First-principles data

YScZnAg [P4mm, No. 99] was studied in DFT-PBEsol (remark: doubtful), where its electron-phonon resistivity at 300 K equals 57.2 μΩ-cm.
Within HSE12s, VZr<sub>2</sub>Se<sub>2</sub>S<sub>4</sub> [C2/m, No. 12] is found to have a net magnetization of 0.11 Bohr magnetons per atom.